Simulation summary

RPBE//rev-vdW-DF2 predicts that the reaction HCOOH* → HCO* + OH* on Ru(0001) precovered with 0.6 cymene per nm² (1.59 nm² cell, cymene: p-cymene) (remark: an adsorbed state may be short-lived) has a reverse reaction barrier with respect to separately adsorbed products of 0.76 eV.
rev-vdW-DF2 gives the reaction SiH2Cl2* → SiHCl2* + H* on Co/Si-terminated CoSi(100) precovered with 1.3 iPr-amd per nm² (1.56 nm² cell, iPr-amd: N,N'-diisopropylacetamidinate) (remark: this method missed its lab check on clean surfaces' barriers) a reverse reaction barrier with respect to separately adsorbed products of 0.49 eV and a transition-state energy relative to the gas-phase reactant of -1.52 eV.